First-principles data

1. hydroxylated α-cristobalite SiO2(101) (single silanols, 4.9 OH/nm²), band of the antisymmetric Si-O stretch of O bonded to C and Si (mixed with the skeletal bend at Si bonded to C and three O; one mode per cell) at the reacting site after the step O-H* + SiPh(OMe)3 → O-SiPh(OMe)2* + MeOH, 1.6 nm² cell: rev-vdW-DF2 (remark: not checked against measurements; the product may have lower forms) infrared intensity I_⊥ (per cell, field perpendicular to the surface plane) 1.7 km/mol
2. clean Si(001)-2×1, band of the twist of SiH2 bonded to C and Ge (mixed with the rock of CH3 bonded to Si; one mode per cell) at the reacting site after the step SiH3CH3(g) → SiH2CH3* + H* (at neighbouring atoms of two dimers in one row (bare Si and bare Ge)), 2.4 nm² cell: PBEsol (remark: not checked against measurements; the product may have lower forms) infrared intensity I_⊥ (per cell, field perpendicular to the surface plane) 0.0 km/mol